Calculated properties

formula	space group	system	functional	WF [eV]
Zr21S8	I4/m	(100) surface, ending in Zr over S	r2SCAN meta-GGA	3.44
hexagonal zirconium monophosphide (0001) surface	-	terminated by a half-occupied layer of P over Zr	r2SCAN meta-GGA	5.21